crystal, case, theory, remark, a_iso(²⁷Al) [MHz], b(²⁷Al) = (A∥ − A_iso)/2 [MHz]
α-Al₂O₃, "Zr–Zr defect pair (Zr_Al–Zr_Al), charge -1, spin 1/2, about Ci symmetry, nucleus: Al with 6 O at 1.82 to 1.99 Å, 3.24 Å from the atom with the most spin, mean of 2 alike", DD-PBE0 on HSE06 geometries, the isotropic part lacks core polarization, 19.8, 0.42
AlN, "C–O defect pair (C_N–O_N), charge -1, spin 1/2, about Cs symmetry, nucleus: Al with 3 N at 1.90 to 1.95 Å and 1 O at 2.02 Å, with the most spin, mean of 2 alike", PBEsol on HSE06 geometries, this charge is never the stable one; the isotropic part lacks core polarization, 204, 14.5